Computed values

Q: What does MACE-MPA-0 (machine-learned potential) give for Ge substituting for Ga (site 3 of 3) in Ga3AlO6 in R3 (1 in 12)?
A: The substitution energy E_sub is 1.02 eV.

Task: estimate the r2SCAN+rVV10 result for a bismuth substitutional on sulfur (next to 3 Ti) in trigonal TiSnS4 in P-3m1 (1-in-16 doping, with -1.2% equibiaxial strain parallel to (0001)) (remark: doubtful: it includes the strain energy of another functional's geometry).
Answer: substitution energy E_sub 2.64 eV

Task: estimate the PET-OMat-S (machine-learned potential) result for Sb substituting for Si (site 2 of 2) in HfSnSi2O8 in I-4m2 (1 in 6).
Answer: substitution energy E_sub 6.94 eV

Q: What does DFT (PBEsol) give for a mercury substitutional on indium (next to 4 Sb) in trigonal In3PSb2 in P3m1 (1 out of 12)?
A: The substitution energy E_sub is 0.51 eV.